Calculated properties

CeNi5Ge3 (Cmcm) | r2SCAN meta-GGA | density 8.20 g/cm³ | energy above competing phases 3 meV/atom | cohesive energy 4.82 eV/atom | states at Fermi level 0.53 per eV per atom